Simulation summary

Q: What does r2SCAN+rVV10 give for Y substituting for Hf in 1T-HfTe2 (space group P-3m1) (1 in 9)?
A: The lattice constant a is 4.011 Å, the lattice constant c is 6.733 Å, the mean distance from the doped site to its 6 nearest neighbours is 3.013 Å and the change in volume per atom is 1.381 %.